First-principles data

## Rb2ZnF6 (space group Fm-3m)
PBEsol results
speed of sound (longitudinal, polycrystalline): 2.653 km s⁻¹
transverse elastic wave velocity in the polycrystal: 1.287 km s⁻¹
elastic-constant Debye temperature T_D: 168.5 K

## C4 Nb3 Ta2 W1 (space group Pm)
r²SCAN results
speed of sound (longitudinal, polycrystalline): 6.403 km s⁻¹
transverse elastic wave velocity in the polycrystal: 3.525 km s⁻¹
elastic-constant Debye temperature T_D: 502.4 K

## Ba2 P1 Pd3 (space group Pmm2)
PBEsol results
speed of sound (longitudinal, polycrystalline): 3.642 km s⁻¹
transverse elastic wave velocity in the polycrystal: 1.720 km s⁻¹
elastic-constant Debye temperature T_D: 198.8 K

## Al1 As3 Ga2 In1 Sb1 (space group Cm)
MACE-MPA-0 (machine-learned potential) results
speed of sound (longitudinal, polycrystalline): 4.306 km s⁻¹
transverse elastic wave velocity in the polycrystal: 2.333 km s⁻¹
elastic-constant Debye temperature T_D: 260.0 K

## Ag3 Cr1 S4 (space group P4̄3m)
PET-OMat-S (machine-learned potential) results
speed of sound (longitudinal, polycrystalline): 2.941 km s⁻¹
transverse elastic wave velocity in the polycrystal: 1.481 km s⁻¹
elastic-constant Debye temperature T_D: 163.4 K

## PbZn3TeSe2S (space group Pm)
PBEsol results
speed of sound (longitudinal, polycrystalline): 3.322 km s⁻¹
transverse elastic wave velocity in the polycrystal: 1.605 km s⁻¹
elastic-constant Debye temperature T_D: 182.9 K

## Al1 Ga4 P4 Sb1 (space group Imm2)
PBEsol results
speed of sound (longitudinal, polycrystalline): 5.699 km s⁻¹
transverse elastic wave velocity in the polycrystal: 3.294 km s⁻¹
elastic-constant Debye temperature T_D: 390.6 K

## In5 Mg3 Ni4 (space group P4̄3m)
PET-OMat-S (machine-learned potential) results
speed of sound (longitudinal, polycrystalline): 4.086 km s⁻¹
transverse elastic wave velocity in the polycrystal: 2.131 km s⁻¹
elastic-constant Debye temperature T_D: 263.2 K

## Al1 As1 Ga2 In1 Sb3 (space group Cm)
LDA results
speed of sound (longitudinal, polycrystalline): 4.316 km s⁻¹
transverse elastic wave velocity in the polycrystal: 2.455 km s⁻¹
elastic-constant Debye temperature T_D: 268.2 K

## rock-salt TiC (space group Fm-3m)
PET-OMAD-S (machine-learned potential) results
speed of sound (longitudinal, polycrystalline): 9.839 km s⁻¹
transverse elastic wave velocity in the polycrystal: 5.593 km s⁻¹
elastic-constant Debye temperature T_D: 862.4 K
experimental value: longitudinal speed of sound = 10.12 km/s (ceramic, ultrasonic pulse-echo), transverse speed of sound = 6.1 km/s (ceramic, 96% dense, pulse-echo ultrasonic), Debye temperature = 860 K (calorimetric)

## Sr4SeTeS2 (space group Cmmm)
LDA+SOC results
speed of sound (longitudinal, polycrystalline): 4.516 km s⁻¹
transverse elastic wave velocity in the polycrystal: 2.636 km s⁻¹
elastic-constant Debye temperature T_D: 284.1 K

## Fe3 Ni2 (space group Immm)
PBEsol results
speed of sound (longitudinal, polycrystalline): 5.922 km s⁻¹
transverse elastic wave velocity in the polycrystal: 3.167 km s⁻¹
elastic-constant Debye temperature T_D: 475.6 K